WTe$_2$, free-standing 2D crystal | DFT-PBEsol | WF 4.43 eV
NiPt$_3$GeSi$_3$ in Pm | DFT (LDA) | DOS within ~0.2 eV of E$_F$ 0.289 states/eV per atom
Ga3PAsSb in Imm2, +1.2% uniaxial strain along [001] | PBE+D3 | theoretical E$_{gap}$ 0.38 eV
CuLa$_4$LiO$_8$ in Cmmm | DFT (LDA) | first-shell Cu bond distance (max.) 1.794 Å
GaBNAs in P-6m2 | PET-MAD-S 1.6+D3(BJ) (machine-learned potential) | E$_{form}$ 0.04 eV atom⁻¹
kesterite-type SnZnCu$_2$Se$_4$, ε$_{biax}$ = -0.75% in the (001) plane | DFT-r2SCAN | lattice strain perpendicular to the (001) planes 0.915 %
Al$_2$O$_3$ in R-3, +1.6% biaxial (0001) strain at constant perpendicular cell length | DFT-PBEsol | theoretical E$_{gap}$ 5.25 eV; vs observed: unstrained Al2O3 (phase not stated): band gap 9.1 eV (single crystal, from linear temperature dependence to 0 K, VUV reflectance)
RuAgCu in P3m1 | PET-OMat-S (machine-learned potential) | bulk modulus K 162 GPa